Simulation summary

ordered Mg0.4Zn0.6 (Fdd2)
functional: r2SCAN
real part of the relative permittivity at 633 nm: -33
ε_2 at 633 nm: 17

SrPd5As2 (Immm)
functional: r2SCAN
real part of the relative permittivity at 633 nm: -0.44
ε_2 at 633 nm: 14